Crystal, Space group, Method, Mean reaction energy for full H2 release [eV per molecule], Total mass fraction releasable as H2 [%]
AlBaH6Na, F-43m, r²SCAN, 1.05, 3.13